amorphous In-Zn oxide (In:Zn = 2:1), In atom (bonded to 4 O; 3.09 Å from the defect) at interstitial H (charge -1; as a hydroxyl; nearest metals Zn at 2.4 Å, Zn at 2.5 Å, Zn at 2.5 Å, Zn at 2.6 Å and In at 3.0 Å) | r2SCAN (remark: such values missed their lab check, which had only other elements; a learned potential made the glass; it may ionize in a larger cell; metals trap two of the electrons, and in HSE06 such forms are almost never as stable as charge +1) | C_Q(¹¹⁵In): -256 MHz | EFG asymmetry parameter η: 0.72
amorphous oxide of In and Ga in the atomic ratio 3:1, In atom (with a share of the trapped electrons; neighbours O at 2.14, 2.16, 2.33 and 2.48 Å; nearest metal In at 2.90 Å; 4.56 Å from the defect) at interstitial H (charge -1; as a hydroxyl; nearest metals Ga at 2.4 Å, In at 2.4 Å, In at 2.5 Å, In at 2.7 Å and In at 3.5 Å) | r2SCAN (remark: such values missed their lab check, which had only other elements; a learned potential made the glass; metals trap two of the electrons, and in HSE06 such forms are almost never as stable as charge +1; includes a lasting rearrangement of the glass) | C_Q(¹¹⁵In): -416 MHz | EFG asymmetry parameter η: 0.23
amorphous In-Ga-Zn oxide (In:Ga:Zn = 3:2:1), In atom (bonded to 5 O at 2.06 to 2.47 Å), defect-free, quenched sample 8 | r²SCAN with semicore states (remark: such values missed their lab check, which had only other elements; a learned potential made the glass) | C_Q(¹¹⁵In): -139 MHz
amorphous oxide of In and Zn in the atomic ratio 5:1, In atom (bonded to 5 O; 3.63 Å from the defect) at an O vacancy holding two H (charge 0; as two H on metals; the missing O was bonded to 3 In; nearest metals In at 2.0 Å, In at 2.3 Å, In at 2.5 Å, Zn at 2.9 Å and In at 3.4 Å) | LAK on r²SCAN geometries (remark: such values missed their lab check, which had only other elements; a learned potential made the glass) | C_Q(¹¹⁵In): -110 MHz
amorphous oxide of In and Ga in the atomic ratio 2:1, In atom (bonded to 5 O; to 6 O without the defect; 2.65 Å from the defect) at an O vacancy (charge 0; the missing O was bonded to 2 In and 2 Ga; nearest metals Ga at 1.6 Å, Ga at 1.7 Å, In at 2.6 Å, In at 2.8 Å and Ga at 3.4 Å) | LAK on r²SCAN geometries (remark: such values missed their lab check, which had only other elements; a learned potential made the glass; includes a lasting rearrangement of the glass) | C_Q(¹¹⁵In): 210 MHz